crystal	symmetry	theory	remark	excess enthalpy over a mechanical mixture of P4/nmm BaAgCuAs2 and P4/nmm BaLiCuAs2 [meV per atom]
Ba2LiAgCu2As4	P-4m2	MS0	doubtful: it includes the strain energy of another functional's geometry	-16.55